DFT results

Task: estimate the PBE result for the (11-20) surface of hexagonal La2O3 (P-3m1) (7.8 Å film).
Answer: E_vac − E_CBM 1.2 eV
Measurements on La2O3 (P-3m1) find an electron affinity of 1.9 eV.